| Compound | Space group | Method | F-centre mean absorption energy ⟨E<sub>abs</sub>⟩ (EOM-CCSD) [eV] | F-centre transition energy (lowest band component, EOM-CCSD) [eV] | F-center band splitting (EOM-CCSD) [eV] |
|---|---|---|---|---|---|
| Rb2MgCl4 | I4/mmm | EOM-CCSD | 2.88 | 2.64 | 0.37 |
| Rb2K2OBr2 | I4/mmm | EOM-CCSD | 2.11 | 1.982 | 0.38 |
| rhombohedral Cs<sub>4</sub>MgCl<sub>6</sub> | R-3c | EOM-CCSD | 2.40 | 2.02 | 0.76 |
| rorisite (CaClF) | P4/nmm | EOM-CCSD | 3.60 | 3.38 | 0.67 |
| rhombohedral Rb<sub>4</sub>MgCl<sub>6</sub> | R-3c | EOM-CCSD | 2.86 | 2.48 | 0.76 |